r2SCAN on r2SCAN+rVV10 geometries run on O(2×1)/Mo(110) with threefold-hollow adsorption at θ_O = 0.5, surface Mo atom (bonded to O and 10 Mo, and to C of the adsorbate; 1.1 Å below the adsorbate-free surface's top heavy atom) beside reacted Hf(MeCp)2Me(OMe) (split into C13H17HfO (on Mo and O) and CH3 (on Mo)), θ = 0.55 nm⁻² (remark: other products may be lower) finished: Bader atomic charge q(Mo) in the electronic ground state = 0.59 e, net Bader charge of the core-ionized molybdenum atom, core-hole charge included = 0.13 e